Simulation summary

hydroxylated monoclinic HfO2(-111), with 2.3 terminal OH and 2.3 bridging OH per nm², C atom (in C12H15HfO; bonded to 3 C and Hf; one of 2 alike) of the adsorbed product of the step O-Hf(MeCp)2(OMe)* + H2O → O-Hf(MeCp)2(OH)* + MeOH (earlier: Hf(MeCp)2Me(OMe) binds at O-H and loses Me as CH4), coverage 0.76 per nm²
functional: r2SCAN ΔSCF on r2SCAN+rVV10 geometries
remark: not checked against measurements; the product may have lower forms
core-level C 1s binding-energy shift (relative to C bonded to 3 C and Hf in gaseous Hf(MeCp)2Me(OMe)): -0.10 eV
initial-state part of the C 1s shift (relative to C bonded to 3 C and Hf in gaseous Hf(MeCp)2Me(OMe)): 0.77 eV
final-state (screening) part of the C 1s shift (relative to C bonded to 3 C and Hf in gaseous Hf(MeCp)2Me(OMe)): -0.87 eV

a-In-Zn-O (In:Zn = 1:3) containing an H_i defect, q = -1, hydroxyl site: O coordinated by Zn (1.92 Å), Zn (2.13 Å), next O 2.06 Å away from H
functional: r²SCAN
remark: a learned potential made the glass; this method's wavenumbers just missed their lab check
O-H stretching vibration wavenumber without anharmonic correction: 3666 cm^-1
length of the O–H bond: 0.967 Å
net Bader charge of H: 0.57 e

SiO2(101) surface in the α-cristobalite phase with a silanol number of 4.9 OH/nm² (single silanols), etch step (*O)3SiCl + HCl(g) → (*O)2SiCl2 + *OH (HCl breaking the Si-O back bond), supercell cross-section 1.63 nm²
functional: r2SCAN+rVV10
remark: this method missed its lab check on barriers
activation energy Ea with respect to the adsorbed reactant state: 1.70 eV
energy of the transition state with respect to the infinitely separated reactants: 1.35 eV
activation energy of the reverse reaction: 0.47 eV

hydroxylated monoclinic ZrO2(-111), with 4.5 bridging OH per nm², reaction O-H* + Hf(MeCp)2Me2 → O-Hf(MeCp)2Me* + CH4 (Hf(MeCp)2Me2 = dimethylbis(methylcyclopentadienyl)hafnium), 1.33 nm² cell
functional: ωB97M-V//r2SCAN+rVV10
remark: r2SCAN+rVV10 missed its lab check on barriers; a lower path may exist
reaction barrier from the adsorbed state: 0.69 eV
energy of the transition state with respect to the separated reactants: -0.55 eV

In-Ga-Zn oxide (amorphous, 5:1:3 metal atomic ratio), O atom (bonded to 1 In, 1 Ga and 1 Zn; 3.03 Å from the defect) at interstitial H (charge -1; as H on metal; nearest metals In at 1.8 Å, In at 2.3 Å, In at 2.4 Å, Zn at 2.7 Å and In at 3.4 Å)
functional: LAK on r2SCAN geometries
remark: such values missed their lab check; a learned potential made the glass; usually not the lowest form at this charge; includes a lasting rearrangement of the glass
¹⁷O quadrupole coupling C_Q (eQV_zz/h): 4.28 MHz

Si(100)-2×1 fully covered by Cl-Si-Si-Cl dimers, one impact of a neutral 5 eV Cl atom, incident along the normal, aimed at a point 0.1 Å from the highest Si atom, on a line that passes 0.75 Å from Cl 1.9 Å above the top and 0.10 Å from Si at the top, slab at 0 K
functional: r2SCAN+rVV10 on r2SCAN geometries
remark: not checked against measurements; one trajectory, not a mean
lasting energy change (of the relaxed slab holding the Cl and whatever left it, at rest, over the untouched slab and the free projectile): -1.52 eV

bixbyite In2O3 (Ia-3), Cu on In's site, charge -1, spin 1/2, on the In site with 6 O at a mean 2.19 Å, about C2 symmetry, nucleus: In with 6 O at 2.11 to 2.22 Å, 3.4 Å from the atom with the most spin, mean of 2 alike
functional: HSE06
remark: the isotropic part lacks core polarization
Fermi contact hyperfine parameter a of ¹¹⁵In: -10.3 MHz
axial component of the ¹¹⁵In hyperfine tensor, (A∥ − a_iso)/2: 0.32 MHz

MoCl5 on Mo/N-terminated β-Mo2N(001)
functional: optB88-vdW//rev-vdW-DF2
remark: the same calculation in rev-vdW-DF2 missed its lab check
binding energy to the surface (negative if bound): -6.73 eV
formation energy, ΔE_form, using solid Mo, HCl gas and H2 gas as references: -7.75 eV

gas-phase reaction TaCp(CO)4 → Ta(CO)4 + Cp
functional: optB88-vdW//PBE0-D3(BJ)
remark: not checked against measurements
reaction enthalpy ΔrH at T = 298 K: 474.2 kJ mol⁻¹

zincblende aluminum antimonide, interstitial molybdenum atom (Mo_i)
functional: r2SCAN+rVV10 with HSE06 band edges
remark: a lower state may be missing; a charge may not be stable
highest stable charge q: 2 e

amorphous InGaZnO4, O atom (bonded to 1 In and 3 Zn; 2.53 Å from the defect) at interstitial H (charge +1; as a hydroxyl; nearest metals Zn at 2.4 Å, Zn at 2.5 Å, Zn at 2.5 Å, In at 2.7 Å and Ga at 2.9 Å)
functional: LAK on r2SCAN geometries
remark: such values missed their lab check; a learned potential made the glass
¹⁷O quadrupole coupling C_Q (eQV_zz/h): 2.63 MHz

gas-phase dissociative electron attachment e⁻ + AgCl(CNMe) → AgCl⁻ + CNMe, CNMe: methyl isocyanide
functional: ωB97M-V//ωB97X-D3(BJ)
remark: not checked against measurements
thermochemical threshold Eth(0 K): 0.12 eV